Q: What does r2SCAN ΔSCF give for the point defect Ir_Ga in ZnGaInO₄ [P2/m] (Ga and Zn ordered in rows, charge +2, atom: Zn with 5 O at 1.94 to 2.29 Å, 3.4 Å from the defect) (remark: such values missed their lab check, which had only other elements)?
A: The core-level Zn 2p binding-energy shift (relative to the perfect crystal) is 0.90 eV, the initial-state part of the Zn 2p shift (relative to the perfect crystal) is 1.13 eV and the final-state (screening) part of the Zn 2p shift (relative to the perfect crystal) is -0.23 eV.

Task: estimate the r2SCAN+rVV10 result for a free-standing (-111) film of 6 cation layers cut from monoclinic (P21/c) HfO2 (bare, doped with 1 Y for Hf and 1 interstitial H per 44 Å² cell, dopants in the outermost cation layer) (remark: not checked against measurements; the k-mesh can miss a band edge).
Answer: ionisation energy (face near the dopants) 5.86 eV, ionisation energy (far face) 6.85 eV, electron affinity (face near the dopants) 1.67 eV, electron affinity (far face) 2.66 eV and theoretical band gap (counting any surface states) 4.18 eV

Task: estimate the harmonic transition-state theory on RPBE//rev-vdW-DF2 result for the elementary step SiH₄* + * → SiH₃* + H* on Ru(101̄1) (remark: a stray imaginary mode, so a lower structure may lie near; it probably has a faster way to split; no saddle was found on the path; further bonds break past the saddle).
Answer: log10 of the backward rate constant in s⁻¹ (300 °C, per site at unit coverages) 6.4 and log10 of the reaction probability per collision from the gas (300 °C) 0.0

Task: estimate the r²SCAN result for C-doped InP (F-43m, 7.3×10²⁰ cm⁻³, 3.7% of P sites substituted) (r2SCAN+rVV10 cell dimensions of the dopant-free crystal, periodic dopants in the neutral charge state, local point group -43m) (remark: not checked against measurements).
Answer: mean nearest-neighbor distance of C 2.235 Å, displacement of C from the lattice site 0.00 Å and mean nearest-neighbor distance of the replaced atom in the undoped host 2.549 Å

Task: estimate the RPBE + harmonic transition-state theory on rescaled r2SCAN geometries and vibrations result for interstitial sulfur diffusion in TiN [Fm3̄m] (resting state: S_N + kicked-out N) (remark: not checked against measurements; the small cell strains the interstitial, raising its energy; the small cell strains the saddle, raising its energy; most of the impurity would be trapped at vacancies, so a measured diffusivity would be lower).
Answer: log10 of the diffusivity in m²/s (100 °C) -43.1, log10 of the diffusivity in m²/s (400 °C) -26.9, log10 of the diffusivity in m²/s (800 °C) -19.4, activation energy of diffusion (Arrhenius slope at 400 °C) 2.69 eV and log10 of the diffusion prefactor D0 in m²/s (400 °C) -6.8

Task: estimate the r2SCAN+rVV10 result for a surface Ir atom (bonded to 9 Ir, and to O of the adsorbate; 1.2 Å below the adsorbate-free surface's top heavy atom) beside intact adsorbed O2 on Ir(111) with a quarter monolayer of O adsorbed at fcc hollows in a (2×2) pattern (θ = 0.98 nm⁻²).
Answer: shortest bond length Ir-Ir 2.71 Å, longest bond length Ir-Ir 2.76 Å and bond length Ir-O (to the adsorbate) 1.99 Å

Task: estimate the HSE06 on r2SCAN geometries result for an O atom (bonded to 2 In and 1 Ga; 3.94 Å from the defect) at an O vacancy (charge +2; the missing O was bonded to 1 In and 2 Ga; nearest metals Ga at 2.2 Å, In at 2.6 Å, Ga at 3.0 Å, Zn at 3.4 Å and In at 3.5 Å) in amorphous InGaZnO_x (In/Ga/Zn molar ratio 1/3/2) (remark: such values missed their lab check; a learned potential made the glass; includes a lasting rearrangement of the glass).
Answer: quadrupole coupling C_Q of ¹⁷O 5.86 MHz

Q: What does r2SCAN+rVV10 give for the reaction Ga-O + H2O → Ga-OH + H-O of one molecule with one Ga-O bond in amorphous Ga2O3 (at one 1.79 Å bond picked for a low product, with the attacked Ga bonded to 4 O, and the leaving O to 2 Ga at an angle of 103° to the bond, at the transition state) (remark: a learned potential made the glass; other bonds change too; the attacked bond doesn't fully break)?
A: The imaginary wavenumber with the rest of the glass held still is 719 cm-1, the distance from the attacked Ga to the leaving O is 1.98 Å, the distance from the attacked Ga to the molecule's O is 2.08 Å, the distance from the molecule's O to the transferred H is 1.19 Å and the distance from the leaving O to the transferred H is 1.25 Å.